five-coordinate site of α-AlF₃(011̄2), reaction Al* + NH3(g) → Al(NH3)* at a top Al atom (originally bonded to 5 F), A = 1.92 nm² per surface cell
functional: HSE06-D3(BJ)//r2SCAN+rVV10
remark: not checked against measurements
ligand-uptake reaction energy: -2.40 eV

a-Si₃N₄ with 4.3 NH₂/nm² and 4.3 NH/nm², reaction N-H* + MoO2Cl2 → N-MoO2Cl* + HCl at a full inhibitor layer of hexafluoroacetylacetone (enol) (bound by Hhfac + NH2* → C5HO2F6* + NH3; 1.7 per nm²), less one molecule per cell,, slab cell with a surface area of 1.16 nm²
functional: rev-vdW-DF2//r2SCAN+rVV10
remark: not checked against measurements; its edge-sharing tetrahedra may be unusually reactive; one patch of a glass that a learned potential made; the slab has a lower form
reaction energy from the separated reactants to the separated products: -0.08 eV